formula  space group  case  method  remark  change in the work function from the clean surface's [eV]
Cu  #225  Pd impurity on the (111) surface, Pd substituting for a mid-terrace surface Cu atom on unreconstructed vicinal (332), close-packed B-type steps (triangular microfacet), terrace width 11.7 Å, one Pd per 7.6 Å of step  DFT-PBEsol  converged only to about 0.04 eV  0.06